DFT results

formula & system & theory & remark & result \\
\hline
reaction Ir(C2H4)2(acac)* → Ir(C2H4)(acac)* + C2H4* on Ir(211) precovered with 4.4 Al per nm² & 1.82 nm² cell, acac: acetylacetonate & harmonic transition-state theory on r2SCAN+rVV10//rev-vdW-DF2 & the same calculation in rev-vdW-DF2 missed its lab check on clean surfaces' barriers; an adsorbed state may be short-lived; DFT didn't follow the whole path; may be too fast, as any rise to the separated fragments isn't counted & decadic logarithm of the forward rate coefficient in s⁻¹ at 200 °C 7.0; decadic logarithm of the forward rate coefficient in s⁻¹ at 300 °C 8.2; decadic logarithm of the forward rate coefficient in s⁻¹ at 400 °C 9.2 \\
the reaction TiI4* + SiI3* → TiI3* + SiI4* on Si-terminated TiSi(210) (axes b < c < a) & - & harmonic transition-state theory on optB88-vdW//rev-vdW-DF2 & the same calculation in rev-vdW-DF2 missed its lab check on barriers; an adsorbate has partly split; further bonds break past the saddle & base-10 logarithm of the per-site forward rate constant in s⁻¹ at 200 °C and unit coverages 7.1; base-10 logarithm of the per-site forward rate constant in s⁻¹ at 300 °C and unit coverages 8.1; base-10 logarithm of the per-site forward rate constant in s⁻¹ at 400 °C and unit coverages 8.8; log10 of the reverse reaction rate per site in s⁻¹ at unit coverages and 300 °C 8.9 \\
reaction TiCpCl3* → Ti(cyclo[CCHCHCHCH])Cl3* + H* on Si-terminated C54-TiSi2(111) precovered with 3.7 N(CH3)2 per nm² & lateral cell area: 1.36 nm² & harmonic transition-state theory on r2SCAN+rVV10//rev-vdW-DF2 & the same calculation in rev-vdW-DF2 missed its lab check on clean surfaces' barriers; the layer rearranges into a higher form than its reference, and a lower one may exist; may be too fast, as any rise to the separated fragments isn't counted & decadic logarithm of the forward rate coefficient in s⁻¹ at 200 °C -9.4; decadic logarithm of the forward rate coefficient in s⁻¹ at 300 °C -5.7; decadic logarithm of the forward rate coefficient in s⁻¹ at 400 °C -3.1; common logarithm of the reaction probability per surface collision from the gas phase at 300 °C, layer blocking not included -16.6 \\
reaction Mo(PhEt)2* → Mo(cyclo[C(CHCH3)CHCHCHCHCH])(PhEt)* + H* on Mo(321) precovered with 7.8 H per nm² & 1.67 nm² cell, PhEt: ethylbenzene & harmonic transition-state theory on rev-vdW-DF2 & this method missed its lab check on clean surfaces' barriers; an adsorbate's ring lies on the surface, and has nearly left its metal; may be too fast, as any rise to the separated fragments isn't counted & decadic logarithm of the forward rate coefficient in s⁻¹ at 200 °C 8.0; decadic logarithm of the forward rate coefficient in s⁻¹ at 300 °C 8.8; decadic logarithm of the forward rate coefficient in s⁻¹ at 400 °C 9.3 \\